Q: What does DFT-r2SCAN give for a (110) slab of NH₄BPO₄F in P2₁3, No. 198 (top layer 2 H (out of 3 H), then half a plane of N₂O₂, H, H (out of 3 H) and H)?
A: The E − E_VBM of occupied surface states is 0.58 eV and the isotropic surface stress f (tensile positive) is -0.1 N/m.